DFT results

We ran PBEsol on TaInO4 in C2 and found that its energy of formation is -2.4 eV/atom. We ran r²SCAN on the V(Zr)^{×} defect in a sheet of TiZr2S6 (supercell size: 27 atoms) (remark: doubtful) and found that its electron affinity is 5.5 eV. We ran PBEsol on the (010) face of AlIn4P2Sb3 in Cm (8.7 Å thick layer) and found that its surface energy is 0.5 J/m2. We ran r²SCAN on Al3CoRhIr in P4mm and found that its volume is 13 Å³/atom.